At the r2SCAN meta-GGA level, Y2CoIn (space group No. 123) shows a net moment of 0.3 μB/atom. At the r2SCAN+U level, FrNp3O9 (space group No. 2) shows a net moment of 0.0 μB/atom. According to r2SCAN meta-GGA, Ra2CeIrO6 (space group No. 225) has a net moment of 0.1 μB/atom. At the r2SCAN+U level, Rb3U4O12 (space group R-3m) shows a net moment of 0.0 μB/atom. At the r2SCAN+rVV10 level, Rb2UZr2Se6 (space group No. 12) shows a net moment of 0.3 μB/atom. According to r2SCAN+rVV10, Cs2ZnCrS4 (space group Fddd) has a net moment of 0.0 μB/atom. According to r2SCAN meta-GGA, Co2Ni2Pt3 (space group No. 12) has a net moment of 0.9 μB/atom. At the r2SCAN meta-GGA level, Y2Fe2RhIr2B4 (space group No. 69) shows a net moment of 0.0 μB/atom. According to r2SCAN+U, SrCoF4 (space group P21) has a net moment of 0.0 μB/atom. At the r2SCAN meta-GGA level, V3Cr3Ga2 (space group No. 155) shows a net moment of 0.2 μB/atom. At the r2SCAN meta-GGA level, TlYbS2 (space group R-3m) shows a net moment of 0.0 μB/atom. At the r2SCAN meta-GGA level, Sc4Ag (space group I4/mmm) shows a net moment of 0.7 μB/atom. According to r2SCAN meta-GGA, KFeUS3 (space group Cmcm) has a net moment of 0.2 μB/atom. According to r2SCAN+rVV10, LiPdCl4 (space group No. 2) has a net moment of 0.0 μB/atom. According to r2SCAN+rVV10, Cs2CrNp2Se6 (space group No. 12) has a net moment of 0.9 μB/atom. According to r2SCAN meta-GGA, La3Co (space group P63/mcm) has a net moment of 0.0 μB/atom. At the r2SCAN+rVV10 level, C4H6Cl2N2OV (space group No. 2) shows a net moment of 0.1 μB/atom. At the r2SCAN+U level, CaPuGe2O7 (space group No. 5) shows a net moment of 0.4 μB/atom. According to r2SCAN meta-GGA, Rb4AgNp3O12 (space group No. 229) has a net moment of 0.0 μB/atom. At the r2SCAN meta-GGA level, copper chromate (space group No. 15) shows a net moment of 0.0 μB/atom. According to r2SCAN meta-GGA, Ba3Sr2 (space group R-3m) has a net moment of 0.0 μB/atom. At the r2SCAN+U level, RbPuBr3 (space group No. 62) shows a net moment of 1.2 μB/atom. At the r2SCAN meta-GGA level, Eu2MgMoO6 (space group No. 12) shows a net moment of 1.4 μB/atom. At the r2SCAN+rVV10 level, C15H19CuN3O2 (space group No. 2) shows a net moment of 0.0 μB/atom.